When neutral Nb on the Pd site (NbPd) in Pd₂Pt₅Nb (I4/mmm) (32-site supercell, all Δμ = 0 relative to the elemental phases) is calculated with r²SCAN, the formation energy is -2.1 eV.

When a neutral Pd monovacancy (VPd) (4-fold site) in TiPd₃La₂Ge₄ (P4̄m2) (30-site supercell, all Δμ = 0 relative to the elemental phases) is calculated with WC (remark: doubtful: it includes the strain energy of another functional's geometry), the formation energy is 2.8 eV.

When a neutral Sn vacancy in Pt9Sn2Bi (P4/mmm) (24-atom cell, from the pure elements) is calculated with GGA-PBEsol, the formation energy is 2.1 eV.

When neutral P on the Se site (PSe) (site 4 of 4) in TiKPSe₅ (P1̄) (32-site supercell, all Δμ = 0 relative to the elemental phases) is calculated with r2SCAN+D3(BJ)-ATM (remark: doubtful: it includes the strain energy of another functional's geometry), the formation energy is 1.8 eV.